Simulation summary

PBEsol on HSE06 geometries run on hexagonal GaN, Na replacing Ga (NaGa), charge 0, spin 1, about Cs symmetry, nucleus: Ga with 4 N at 1.93 to 1.94 Å, 1.94 Å from the atom with the most spin, mean of 2 alike, the lower in isotropic coupling's size of 2 such finished: ⁶⁹Ga nuclear quadrupole coupling eQV_zz/h = 11.1 MHz, Voronoi spin population of the atom = -0.002 electrons